DFT results

Task: estimate the WC result for the (10-10) surface of Cd2ZnSe3 (P31m) (12.6 Å film).
Answer: CBM depth below vacuum 4.2 eV

Q: What does DFT-PBEsol give for a neutral vacancy on the N sublattice (V_N) (next to 1 Nb and 3 Ta) in NbTa₃C₂N₂ (P3m1) (32-atom cell, chemical potentials of the pure elements)?
A: The defect formation energy is 2.3 eV.